Calculations on Al4NP2As (#25) (under uniaxial strain of -1% in the [001] direction) with PBEsol (remark: without LO-TO splitting) yield a maximum zone-center phonon frequency (no LO-TO splitting) of 512 cm⁻¹.

Calculations on Cd4HgTe5 (#160) with r2SCAN (remark: without LO-TO splitting) yield a maximum zone-center phonon frequency (no LO-TO splitting) of 157 cm⁻¹.

With r2SCAN+D3(BJ), we obtain for HgSbS3 (#36) (remark: without LO-TO splitting) a maximum zone-center phonon frequency (no LO-TO splitting) of 333 cm⁻¹.

With r2SCAN, we obtain for Ti6PdPt (Pm-3) (+2.25% biaxial strain in the (110) plane) (remark: without LO-TO splitting) a maximum zone-center phonon frequency (no LO-TO splitting) of 297 cm⁻¹.